compound; symmetry; method; volume [Å³/atom]
AuNi5; P4/mmm; optB88-vdW; 12.1